CoPt4Ni3Si8 in Pm, monoclinic, Zn incorporated on the Pt sublattice (ZnPt) (site 1 of 4), on 1 of 8 sublattice sites; DFT-r2SCAN; near-Fermi-level density of states (DOS, window half-width ≈ 0.4 eV): 0.266 states/eV per atom
AgBrCl in P21/m, monoclinic, sheet, 2L; r²SCAN+D3(BJ); cleavage energy E_cl: 0.25 J m⁻²
MgHfRhGa in F-43m, In substituting for Ga, 1 in 8; PET-MAD-S 1.6 (machine-learned potential); ΔE_sub: 0.65 eV
PuOCl in P4/nmm, tetragonal, (100)-oriented surface, t_film = 3.9 Å; DFT-PBEsol; γ_surf: 0.43 J m⁻²
MgCd2ZnTe4 in Cm; MACE-MPA-0 (machine-learned potential); G_H: 13.74 GPa; modulus of elasticity (Hill average): 36.58 GPa; highest Γ-point phonon frequency of the simulation cell: 239.3 cm^-1; enthalpy of mixing ΔH_mix from the Cm end members Cd3ZnTe4 and Mg3ZnTe4: 3.366 meV atom⁻¹; Hill-averaged Poisson ratio: 0.332; polycrystalline P-wave velocity: 3.313 km s⁻¹
Ba2MgSeO6 in Fm-3m, cubic; PBE0; calculated HOMO-LUMO gap: 3.331 eV
NbCoP in P31m, neutral Co vacancy, 27-atom cell, from the pure elements; r²SCAN+rVV10; energy of formation: 1.13 eV
Cs2KMoBr6 in Fm-3m, cubic; DFT (LDA); magnetic moment per atom: 0.30 Bohr magnetons per atom
Y3AuAl3Si2 in P31m, neutral Au-on-Y antisite, 54-atom cell; DFT-r2SCAN; mean radial shift ⟨Δr⟩ of the defect's first neighbours (negative if inward): -0.049 Å; maximum change in position of a host atom: 0.384 Å
Y5RuAg4 in P4/mmm, tetragonal, (101)-oriented surface, t_film = 10.3 Å; DFT-HSE06; E_vac − E_F: 3.41 eV
rock-salt AmP, (001)-oriented surface, t_film = 16.8 Å; DFT (LDA); near-Fermi-level density of states (DOS, window half-width ≈ 0.2 eV): 1.593 states/eV per atom; near-E_F spin polarization: 98.35 %; maximum site-projected spin moment: 5.778 Bohr magnetons
TlAlI4 in P21/c, monoclinic, neutral I vacancy (VI) (site 4 of 4), 24 atoms per supercell; DFT-HSE06; calculated widest band gap in the vicinity of the Fermi level: 1.599 eV; calculated HOMO-LUMO gap: 1.599 eV; total spin moment m_s of the cell: 1 Bohr magnetons; maximum site-projected spin moment: 0.236 Bohr magnetons
Ni3Cu2Ga in Cmmm, orthorhombic, neutral Ni vacancy (VNi) (next to 6 Cu, 2 Ga and 4 Ni), pure-element reservoirs, 36-atom supercell; SOGGA (remark: doubtful: it includes the strain energy of another functional's geometry); energy of formation: 1.53 eV
InGa4P4As in R3m, rhombohedral, (11-20)-oriented surface, t_film = 7.9 Å; DFT-r2SCAN; γ_surf: 0.77 J m⁻²
Mn3Sn in P63/mmc, hexagonal, As incorporated on the Sn sublattice (AsSn), on 1 of 6 sublattice sites; DFT-HSE06; near-Fermi-level density of states (DOS, window half-width ≈ 0.4 eV): 0.490 states/eV per atom; near-E_F spin polarization: -55.49 %; total spin moment m_s of the cell: 76.13 Bohr magnetons; maximum site-projected spin moment: 4.302 Bohr magnetons
Zr2N2Te in P-3m1, trigonal; WC; near-Fermi-level density of states (DOS, window half-width ≈ 0.4 eV): 0.132 states/eV per atom
Hf5S7Se3, As incorporated on the S sublattice (AsS) (site 6 of 7) in a sheet, on 1 of 14 sublattice sites; r²SCAN+rVV10; calculated widest band gap in the vicinity of the Fermi level: 0.970 eV; calculated HOMO-LUMO gap: 0.000 eV
Ga7As6Sb in Cm, monoclinic, neutral Ga vacancy (VGa) (site 2 of 7), 42 atoms per supercell; DFT-PBEsol (remark: doubtful); total spin moment m_s of the cell: 0.242 Bohr magnetons; maximum site-projected spin moment: 0.029 Bohr magnetons
Sc4AsSeS2 in Cmmm; PET-OMAD-S (machine-learned potential); enthalpy of mixing ΔH_mix from the Cmmm end members Sc4AsSe3 and Sc4AsS3: 11.24 meV atom⁻¹
TiTa2NbC4 in P4mm, (110) surface, 4.4 Å film; DFT-HSE06 (remark: doubtful: it includes the strain energy of another functional's geometry); γ_surf: 1.90 J m⁻²
W2AgCuAl8 in P312, trigonal, Nb incorporated on the W sublattice (NbW) (next to 9 Al and 3 Cu), on 1 of 6 sublattice sites; DFT-HSE06; ΔE_sub: -0.56 eV
V8Mo3WNi4 in I4/mmm, tetragonal; BEEF-vdW (remark: doubtful: it includes the strain energy of another functional's geometry); enthalpy of mixing ΔH_mix from the P4/mmm end members V2MoNi and V2WNi: 0.067 meV atom⁻¹
Mg2Zn2CdSe4Te in Cm; DFT-PBEsol; calculated density: 4.652 g cm⁻³; mean NN distance: 2.525 Å; length of lattice vector a: 34.59 Å; b: 4.187 Å; cell length c: 7.265 Å; conventional unit-cell parameter β: 93.98 °
PdCu2Sn2 in P-6m2, hexagonal; DFT-r2SCAN; formation energy: -0.08 eV/atom